DFT results

Compound; Space group; Theory; V/N [Å^3/atom]
Fe3Co5; I4/mmm; GGA-PBEsol; 10.7